Q: What does r2SCAN give for Ta3WO8 (tantalum tungsten oxide) (P2/m) (remark: doubtful: it includes the strain energy of another functional's geometry)?
A: The enthalpy of formation is -2.61 eV/atom.

Q: What does RPBE give for zirconium silicate (P-3m1)?
A: The enthalpy of formation is -2.78 eV/atom.
Experimentally, ZrSiO4 (zircon, I41/amd) has a formation enthalpy of -2034.2 kJ/mol (298 K).

Task: estimate the rev-vdW-DF2 result for hafnium disilicide (Fm-3m).
Answer: enthalpy of formation 0.24 eV/atom

Q: What does rSCAN give for Mn2Fe3Pt4Ni3 intermetallic (Amm2) (remark: doubtful: it includes the strain energy of another functional's geometry)?
A: The enthalpy of formation is -0.26 eV/atom.

Task: estimate the PBEsol result for ordered CdSe0.5Te0.5 (R-3m) (remark: doubtful: it includes the strain energy of another functional's geometry).
Answer: enthalpy of formation -0.31 eV/atom

Task: estimate the PET-OMAD-S (machine-learned potential) result for CuAl3 intermetallic (Pm-3m).
Answer: enthalpy of formation -0.03 eV/atom

Task: estimate the PBE result for TaNb5C2N4 (C2/m).
Answer: enthalpy of formation -0.91 eV/atom

Q: What does optB88-vdW give for W2Ti2S3Se5 (Pm) (remark: doubtful: it includes the strain energy of another functional's geometry)?
A: The enthalpy of formation is -0.87 eV/atom.

Q: What does PET-OMAD-S (machine-learned potential) give for Hf3BC2 (I4/mmm)?
A: The enthalpy of formation is -0.79 eV/atom.

Task: estimate the PET-OMat-S (machine-learned potential) result for In2GaP2As (P3m1).
Answer: enthalpy of formation -0.27 eV/atom

Task: estimate the PBEsol result for Cs2Ag2TiTe4 (P42/mcm).
Answer: enthalpy of formation -0.72 eV/atom

Task: estimate the PBEsol result for ordered ReSe0.5Te1.5 (P3m1) (remark: doubtful: it includes the strain energy of another functional's geometry).
Answer: enthalpy of formation 0.18 eV/atom

Task: estimate the PET-OMat-S+D3(BJ) (machine-learned potential) result for SnHfS4 (tin hafnium sulfide) (P3m1).
Answer: enthalpy of formation -1.12 eV/atom

Task: estimate the LDA result for Li2HfMoO6 (lithium hafnium molybdenum oxide) (R-3).
Answer: enthalpy of formation -2.86 eV/atom

Q: What does PET-OMat-S (machine-learned potential) give for RhNiAl2 intermetallic (P4/mmm)?
A: The enthalpy of formation is -0.83 eV/atom.

Task: estimate the LDA result for VNbO4 (Cmmm).
Answer: enthalpy of formation -2.81 eV/atom

Task: estimate the PBEsol result for beta-tin nitride.
Answer: enthalpy of formation 0.20 eV/atom

Q: What does PBEsol give for NaLaZr2O6 (Pmm2)?
A: The enthalpy of formation is -3.26 eV/atom.

Task: estimate the PBEsol result for In2AlAsSb2 (I-4m2).
Answer: enthalpy of formation -0.11 eV/atom

Q: What does WC give for InAl2SbAs2 (Imm2) (remark: doubtful: it includes the strain energy of another functional's geometry)?
A: The enthalpy of formation is -0.25 eV/atom.

Task: estimate the PBE result for RuCoSi4 (ruthenium cobalt silicide) (P4/mmm).
Answer: enthalpy of formation -0.36 eV/atom

Q: What does r2SCAN give for Os2GaP (osmium gallium phosphide) (P21) (remark: doubtful: it includes the strain energy of another functional's geometry)?
A: The enthalpy of formation is -0.14 eV/atom.

Q: What does RPBE give for RbRe2O6 (rubidium rhenium oxide) (Fd-3m) (remark: doubtful: it includes the strain energy of another functional's geometry)?
A: The enthalpy of formation is -1.67 eV/atom.

Task: estimate the PBEsol result for BaMg2F6 (barium magnesium fluoride) (P-3m1).
Answer: enthalpy of formation -3.46 eV/atom